Computed values

1. first transition state in the aqueous oxidation of the Si-Si bond of Si(OH)3-SiH2PH2 (a cluster model of phosphorus-doped silicon) by peracetic acid, 3 further explicit waters, etchant at 1 mol/L, multistep oxidation; at this point: Si-O forms and H transfer: B3LYP-D4/C-PCM Si–Si(leaving group) distance 2.338 angstrom, imaginary-mode frequency ν_i (magnitude) 49 cm-1, length of the partially formed Si-O bond 2.135 angstrom, ∠(incoming group···central atom–leaving group) 82 deg
2. first transition state in the aqueous cleavage of the Si-Si bond of SiH3-SiH3 (a cluster model of silicon) by F⁻, 4 further explicit waters, etchant at 1 mol/L, associative path; at this point: Si-F forms: B3LYP-D4/C-PCM Si–Si(leaving group) distance 2.341 angstrom, imaginary-mode frequency ν_i (magnitude) 93 cm-1, length of the partially formed Si-F bond 2.265 angstrom, ∠(incoming group···central atom–leaving group) 84 deg
3. TS2 for aqueous F⁻ cleavage of the Si-Si bond of SiH(SiH₃)₂-SiH₃ (silicon cluster model), 6 further explicit waters, etchant at 1 mol/L, direct path with no adduct; at this point: Si-O forms and 2 H transfers: B3LYP-D4/C-PCM Si–Si(leaving group) distance 5.924 angstrom, imaginary-mode frequency ν_i (magnitude) 1275 cm-1, length of the partially formed Si-O bond 2.385 angstrom, ∠(incoming group···central atom–leaving group) 40 deg
4. third transition state in the aqueous oxidation of the Si-Si bond of SiH2(SiH3)-SiH3 (a cluster model of silicon) by HO2⁻, no further explicit waters, etchant at 1 mol/L, multistep oxidation; at this point: Si-O forms, Si-Si breaks and O-O breaks: B3LYP-D4/C-PCM Si–Si(leaving group) distance 2.484 angstrom, imaginary-mode frequency ν_i (magnitude) 446 cm-1
5. first transition state in the aqueous oxidation of the Si-Si bond of SiH3-SiH3 (a cluster model of silicon) by HO2⁻, 6 further explicit waters, etchant at 1 mol/L, multistep oxidation; at this point: Si-O forms: B3LYP-D4/C-PCM Si–Si(leaving group) distance 2.337 angstrom, imaginary-mode frequency ν_i (magnitude) 56 cm-1
6. third transition state in the aqueous cleavage of the Si-Si bond of Si(SiH3)F2-SiH3 (a cluster model of silicon) by F⁻, 4 further explicit waters, etchant at 1 mol/L, associative path; at this point: Si-O forms and 2 H transfers: B3LYP-D4/C-PCM Si–Si(leaving group) distance 4.292 angstrom, imaginary-mode frequency ν_i (magnitude) 1089 cm-1, length of the partially formed Si-O bond 1.929 angstrom, ∠(incoming group···central atom–leaving group) 80 deg
7. second transition state in the aqueous oxidation of the Si-Si bond of Si(SiH3)2F-SiH3 (a cluster model of silicon) by peracetic acid with HF, 3 further explicit waters, etchant at 1 mol/L, its parts already together, multistep oxidation; at this point: Si-O forms, Si-Si breaks, O-O breaks and 3 H transfers: B3LYP-D4/C-PCM Si–Si(leaving group) distance 2.443 angstrom, imaginary-mode frequency ν_i (magnitude) 497 cm-1
8. third intermediate in the aqueous cleavage of the Si-Si bond of SiF3-SiH(SiH3)2 (a cluster model of silicon) by OH⁻, 3 further explicit waters, etchant at 1 mol/L, associative path; at this point: with the bond broken and a new group on the center: B3LYP-D4/C-PCM Si–Si(leaving group) distance 4.727 angstrom, new-bond length d(Si–O) 1.556 angstrom, angle of the new bond relative to the bond to the leaving group 64 deg